Task: estimate the vdW-DF-cx result for RbNaCdTe2 (space group #66).
Answer: formation energy -0.86 eV per atom

Q: What does MACE-MPA-0 (machine-learned potential) give for Pt12AlGa3 (space group #111)?
A: The formation energy is -0.52 eV per atom.

Q: What does r2SCAN give for GaAlSeS (space group #164) (remark: doubtful: it includes the strain energy of another functional's geometry)?
A: The formation energy is -0.81 eV per atom.

Task: estimate the r2SCAN result for Mg2TiGeN4 (space group Pmn21).
Answer: formation energy -1.12 eV per atom

Q: What does HSE06 give for PtAl4Ge (space group #123) (remark: doubtful: it includes the strain energy of another functional's geometry)?
A: The formation energy is -0.54 eV per atom.

Task: estimate the optPBE-vdW result for Sb4CuNiC2S4 (space group #8) (remark: doubtful: it includes the strain energy of another functional's geometry).
Answer: formation energy 0.33 eV per atom

Task: estimate the r²SCAN+D3(BJ)+SOC result for YRhAl4Ge2 (space group #166) (remark: doubtful: it includes the strain energy of another functional's geometry).
Answer: formation energy -0.66 eV per atom

Q: What does HSE06 give for RbCuH2 (space group #227)?
A: The formation energy is -0.12 eV per atom.

Task: estimate the PET-OMat-S (machine-learned potential) result for Fe3CoB4 (space group Cm).
Answer: formation energy -0.36 eV per atom

Task: estimate the HSE06 result for Co5GeSi4 (space group P4/m) (remark: doubtful: it includes the strain energy of another functional's geometry).
Answer: formation energy -0.05 eV per atom

Q: What does vdW-DF2 give for BaSrAl4S8 (space group #21)?
A: The formation energy is -1.92 eV per atom.

Task: estimate the r²SCAN+SOC result for WTi3C4 (space group #139) (remark: doubtful: it includes the strain energy of another functional's geometry).
Answer: formation energy -0.85 eV per atom

Task: estimate the PBEsol result for H8N2ClF (space group #216).
Answer: formation energy -0.79 eV per atom

Q: What does PBEsol give for monoclinic barium bismuth oxide (space group #12)?
A: The formation energy is -1.89 eV per atom.

Q: What does PET-OMAD-S (machine-learned potential) give for Y2C3N6 (space group #12)?
A: The formation energy is -0.88 eV per atom.

Q: What does rev-vdW-DF2 give for Ti2PdS6 (space group #2) (remark: doubtful: it includes the strain energy of another functional's geometry)?
A: The formation energy is -1.01 eV per atom.